1. In5GaP4Sb2 in C222: HISS theoretical E_gap 1.11 eV
2. triclinic Ga4TeSe5 in P1: PET-OMat-S (machine-learned potential) average volume per atom 27.2 Å³ per atom